Computed values

Ti3Cu4 (I4/mmm), +2.4% biaxial strain in the (001) plane, other dimensions held by PBEsol+SOC → magnetic moment 0.1 μB per atom